at 0 K, r2SCAN+rVV10 run on silver tetrachloroaluminate in I-4 finished: maximum clamped Pockels coefficient r^S = 4.10 pm/V, maximum clamped electro-optic figure of merit n³r = 19.1 pm/V, maximum clamped n³r/ε (ε along the applied field) = 4.13 pm/V
DFT-PBEsol run on Ca2MgIn3 in P3m1, wavelength: 300, thickness: 10 finished: C* = 1, solar absorptivity of a planar surface = 40 %, visible light transmittance of a 10 nm thick film = 21 %, width of the spectral range with hyperbolic behavior = 0.00 eV
DFT-r2SCAN run on KLiTe in P-6m2 finished: optical dielectric constant calculated with r2SCAN = 3.95
AMSET without the carriers' screening of phonons (r2SCAN's bands fitted to HSE06's, with spin-orbit coupling) run on LiSrN in P4₂/mmc, temperature: 300, bands: hse06, carriers: holes, doping: 19 finished: Fröhlich scattering fraction for holes in the impurity-free crystal at 300 K = 96 %, inverse hole lifetime due to polar phonons in the impurity-free crystal at 300 K = 66.1 per ps, AMSET electrical conductivity at 300 K for a hole concentration of 10¹⁹ cm⁻³ = 17 S/cm, Seebeck coefficient calculated with AMSET at 300 K and a hole concentration of 10¹⁹ cm⁻³ = 317 μV/K
DFT-r2SCAN run on V₂RuSi in F-43m finished: net spin moment = 0.49 μB/atom
r2SCAN+rVV10 run on Lu₄NH₄ in R-3m finished: max. atomic moment = 0.06 μ_B, magnetic polarization J = 0.06 T, magnitude of the spin polarization at the Fermi level = 13 %
DFT-r2SCAN run on W3Pt in P63/mmc finished: TDDFT absorption depth at 30.4 nm = 13.8 nm, TDDFT absorption depth at 58.4 nm = 4.7 nm, 30.4 nm reflectivity calculated with time-dependent DFT = 0.76 %, 58.4 nm reflectivity calculated with time-dependent DFT = 38.5 %
r2SCAN+rVV10 run on KCu₄S₃ in Cmcm finished: net spin moment = 0.00 μB/atom
derived from perturbation theory for the dielectric response (r2SCAN) run on Ba₂IrTaO₆ in Fm-3m finished: maximum principal refractive index n_max = 2.45, largest principal value of Z*(Ta) = 8.30 e
DFT-HSE06 run on NaAgSe in Cmcm finished: ΔEf = -0.68 eV atom⁻¹
r2SCAN+rVV10 run on RbKSe3 in Cmc21 finished: crystal density = 3.83 g/cm3, E_hull (compound itself excluded from the hull) = -3 meV atom⁻¹, cohesive energy = 2.94 eV atom⁻¹
r2SCAN+rVV10 run on K₂Ge₃O₇ in P-42₁m finished: net spin moment = 0.00 μB/atom
DFT-r2SCAN run on MnPtAs4 in P2/m finished: crystal density = 8.13 g/cm3, cohesive energy = 3.79 eV atom⁻¹, total density of states (TDOS) at EF = 0.241 per eV per atom
r2SCAN+rVV10, for the best-conducting or the mean polarisation run on Sc₂RhO₂ in I4/mmm finished: lowest plasmon energy for the electric field along the most conductive direction or averaged over directions = 9.56 eV
derived from a calculation of effective masses (r2SCAN on HSE06+D3's structure, without spin-orbit coupling) run on copper(I) bromide-IV finished: r²SCAN mean in-plane hole mass = 1.44 m_0
DFT-r2SCAN run on CsTlF₄ in P4/mmm finished: cell volume per atom = 21.6 Å3/atom
DFT-r2SCAN run on SrY₃Bi₄ in Pm-3m finished: width of the spectral range with hyperbolic behavior = 0.00 eV, C* = 6, CIELAB lightness = 64, color coordinate a* = 3, CIELAB yellow-blue coordinate b* = -6, lowest plasma energy ħω_p over all polarisations = 2.78 eV
DFT-r2SCAN run on Li3CuO2 in Ibam (remark: without LO-TO splitting) finished: highest Γ-point phonon frequency = 618 cm⁻¹
DFT-r2SCAN run on PbY2O4 in Fd-3m finished: net spin moment = 0.00 μB/atom
r2SCAN+rVV10 run on RbTl4Br5 in P4/mmm finished: cell volume per atom = 31.3 Å3/atom
r2SCAN+rVV10 run on Hf2SeS3 in R-3m finished: cell volume per atom = 23.7 Å3/atom
r2SCAN+rVV10 run on HgZn₄Cl₆ in P222₁ finished: crystal density = 4.24 g/cm3, cohesive energy = 2.48 eV atom⁻¹, total density of states (TDOS) at EF = 0.055 per eV per atom
r2SCAN+rVV10 run on rutile chromium dioxide in P4₂/mnm finished: max. atomic moment = 1.82 μ_B, magnetic polarization J = 0.83 T, magnitude of the spin polarization at the Fermi level = 100 %, energy of the lowest non-ferromagnetic order relative to the ferromagnetic state = 64 meV per magnetic atom [experiment: saturation magnetisation = 0.647 T (rutile, 293 K)]
DFT-r2SCAN run on RbScF₄ in P4/mmm (remark: without LO-TO splitting) finished: highest Γ-point phonon frequency = 508 cm⁻¹